First-principles data

| Formula | Space group | Theory | Remark | Result |
|---|---|---|---|---|
| BPbTi₃ | Pm3̄m | r²SCAN | the magnetic order is undecided | magnetic moment 0.0 μB/atom |
| LaNi6Ge4 | P-6m2 | r²SCAN | - | volume 14 Å³/atom |